Computed values

When an In atom (neighbours O at 2.09, 2.10, 2.11, 2.18 and 2.30 Å; nearest metal Ga at 2.99 Å; 5.13 Å from the defect) at an O vacancy (charge +1; the missing O was bonded to 1 In, 2 Ga and 1 Zn; nearest metals Ga at 2.0 Å, In at 2.4 Å, Ga at 2.5 Å, Ga at 2.8 Å and Zn at 2.9 Å) in amorphous InGaZnO4 is calculated with LAK on r2SCAN geometries (remark: a learned potential made the glass; it may ionize in a larger cell; this form is never the stable one in HSE06), the net s spin on the atom (in its PAW sphere) is 0.005 electrons, the net p spin on the atom (in its PAW sphere) is 0.004 electrons and the net d spin on the atom (in its PAW sphere) is 0.002 electrons.